Simulation summary

r2SCAN run on ScFePH (P4/nmm) finished: N_3d(E_F) of Sc in states/(eV·Sc atom) = 0.27, N_3d(E_F) of Fe in states/(eV·Fe atom) = 0.27, N_3p(E_F) of P in states/(eV·P atom) = 0.090, N_1s(E_F) of H in states/(eV·H atom) = 0.009
r2SCAN run on LaY₂Pd₂AgIn₃ (Amm2) finished: N_5p(E_F) of In in states/(eV·In atom) = 0.61
r2SCAN run on YAgAu₄Al₂ (R3̄m) finished: N_4d(E_F) of Y in states/(eV·Y atom) = 0.63, N_4d(E_F) of Ag in states/(eV·Ag atom) = 0.049, N_5d(E_F) of Au in states/(eV·Au atom) = 0.080, N_3p(E_F) of Al in states/(eV·Al atom) = 0.44
r2SCAN run on Zr₃Rh₄Ge₄ (Immm) finished: N_4d(E_F) of Zr in states/(eV·Zr atom) = 0.71, N_4d(E_F) of Rh in states/(eV·Rh atom) = 0.54, N_4s(E_F) of Ge in states/(eV·Ge atom) = 0.015, N_4p(E_F) of Ge in states/(eV·Ge atom) = 0.28
r²SCAN+rVV10 run on Ca₃Ni (Cmcm) finished: N_3d(E_F) of Ca in states/(eV·Ca atom) = 0.36, N_3d(E_F) of Ni in states/(eV·Ni atom) = 0.22
r2SCAN run on PtZr₆N₄ (Cmcm) finished: N_5d(E_F) of Pt in states/(eV·Pt atom) = 0.27, N_4d(E_F) of Zr in states/(eV·Zr atom) = 0.52, N_2p(E_F) of N in states/(eV·N atom) = 0.094
r2SCAN run on Ni₅B₁₆ (Pmma) finished: N_3d(E_F) of Ni in states/(eV·Ni atom) = 0.49, N_2p(E_F) of B in states/(eV·B atom) = 0.13
r2SCAN run on ZrPtAl (P6̄2m) finished: N_4d(E_F) of Zr in states/(eV·Zr atom) = 1.03, N_5d(E_F) of Pt in states/(eV·Pt atom) = 0.24, N_3p(E_F) of Al in states/(eV·Al atom) = 0.41
r2SCAN run on Li₆Mg₃Zn (P2₁/m) finished: N_3d(E_F) of Zn in states/(eV·Zn atom) = 0.003
r2SCAN run on Zr₃MnRh₂ (P4/mmm) finished: N_4d(E_F) of Zr in states/(eV·Zr atom) = 0.69, N_3d(E_F) of Mn in states/(eV·Mn atom) = 0.51, N_4d(E_F) of Rh in states/(eV·Rh atom) = 0.50
r2SCAN run on Ti₂CoNiIr₂Al₂ (P4̄m2) finished: N_3d(E_F) of Ti in states/(eV·Ti atom) = 0.59, N_3d(E_F) of Co in states/(eV·Co atom) = 0.29, N_3d(E_F) of Ni in states/(eV·Ni atom) = 0.80, N_5d(E_F) of Ir in states/(eV·Ir atom) = 0.29, N_3p(E_F) of Al in states/(eV·Al atom) = 0.24
r²SCAN+U+rVV10 run on NaCu₂HgCl₆ (C2/c) finished: N_3d(E_F) of Cu in states/(eV·Cu atom) = 0.70, N_5d(E_F) of Hg in states/(eV·Hg atom) = 0.022, N_3p(E_F) of Cl in states/(eV·Cl atom) = 0.13
r2SCAN run on Fe2Ir3Zn (P4/mmm) finished: N_3d(E_F) of Fe in states/(eV·Fe atom) = 0.41, N_5d(E_F) of Ir in states/(eV·Ir atom) = 0.30, N_3d(E_F) of Zn in states/(eV·Zn atom) = 0.010
r2SCAN run on V₄Cr₂Si₃C₃ (C2/c) finished: N_3d(E_F) of V in states/(eV·V atom) = 0.88, N_3d(E_F) of Cr in states/(eV·Cr atom) = 1.08, N_3p(E_F) of Si in states/(eV·Si atom) = 0.12, N_2p(E_F) of C in states/(eV·C atom) = 0.067
r2SCAN run on Rh₂PtSn₂ (Cmc2₁) finished: N_4d(E_F) of Rh in states/(eV·Rh atom) = 0.62, N_5d(E_F) of Pt in states/(eV·Pt atom) = 0.21, N_5s(E_F) of Sn in states/(eV·Sn atom) = 0.063, N_5p(E_F) of Sn in states/(eV·Sn atom) = 0.19
r2SCAN run on Ti₂Rh₆B (Fm3̄m) finished: N_3d(E_F) of Ti in states/(eV·Ti atom) = 0.20, N_4d(E_F) of Rh in states/(eV·Rh atom) = 0.71, N_2p(E_F) of B in states/(eV·B atom) = 0.073